{"compound": "Y2Ru2O7", "space_group": "Fd-3m", "system": "-3% biaxial strain in the (001) plane, other dimensions held", "method": "optPBE-vdW", "magnetic moment per atom [μB per atom]": 0.07}
{"compound": "MnGa2Se4", "space_group": "I-4", "system": "+1% uniaxial strain along [001]", "method": "DFT-r2SCAN", "magnetic moment per atom [μB per atom]": 0.71}